Computed values

Ni3ZnN (Pm-3m) | SCAN | mean atomic volume 10.2 Å3/atom
monoclinic Zr2TiNiSi4 (Pm), -1% biaxial strain in the (010) plane | PBEsol | density of states within about 0.2 eV of the Fermi energy 0.533 states/eV per atom | strain energy 2.334 meV per atom | average in-plane stress (σxx + σyy)/2 (tensile > 0) -2.244 GPa
NaCl-type SnTe | B3PW91 | computed VBM–CBM gap 0.31 eV; vs experimental value: band gap 0.18 eV
Sn2F3I (Cmcm), +1% uniaxial strain along [100] | r²SCAN+D3(BJ) (remark: doubtful: the result may have an error that comes from the set-up or the analysis) | CBM effective mass 0.39 m_e
ZrTiTa2Si2 (Amm2), at 6 GPa | LAK | density of states within about 0.2 eV of the Fermi energy 0.684 states/eV per atom
monoclinic NbPtSe2Te2 (P2/m) | rev-vdW-DF2 | ΔEf -0.36 eV atom⁻¹
AlAg (R-3m) | PBEsol | mass density 6.909 g/cm3 | average nearest-neighbor distance 2.769 angstrom | lattice parameter a 2.918 angstrom | unit cell dimension c 13.18 angstrom | mean distance between the silver site and the 12 closest atoms 2.844 angstrom
monoclinic Cu3GeO4 (Cm), on the lattice of Sn3GeO4 | LDA | net magnetic moment μ 0.00 μ_B/atom